First-principles data

According to HSE, Pt5ZnP (space group No. 123) (after r2SCAN structural relaxation) has a product ρλ of resistivity and mean free path (constant mean free path, along a) of 15.6 ×10⁻¹⁶ Ω m², a product ρλ of resistivity and mean free path (constant mean free path, along c) of 15.3 ×10⁻¹⁶ Ω m² and a product ρλ of resistivity and mean free path (constant mean free path, from the conductivity's mean over directions) of 15.5 ×10⁻¹⁶ Ω m².